First-principles data

Crystal; Space group; System; Theory; Remark; CBM depth below vacuum [eV]
ZrP2O6F2; -; Cl substituting for F in a sheet, 1 in 6; HISS; doubtful; 2.6
(11-20) ordered MgS0.5Te0.5 surface; R3m; 10.6 Å film; r²SCAN; -; 3.0
ZrBrCl; P21/m; sheet, 2 layers; r2SCAN+D3(BJ); -; 4.0
YPSe4; -; Sb substituting for P in a sheet, 1 in 6; TASK; -; 4.3
CsAgSnCl6; P312; (11-20) surface, 10.2 Å film; GGA-PBEsol; -; 4.9
RhPoBr; -; neutral Po vacancy defect in a sheet, 36-atom cell; GGA-PBEsol; doubtful; 4.0
(010) Zr2CoS4 surface; Cm; 8.9 Å film; r²SCAN; doubtful; 4.5
InAlSe2; C2/c; (001) surface, 22.1 Å film; HSEsol; -; 4.0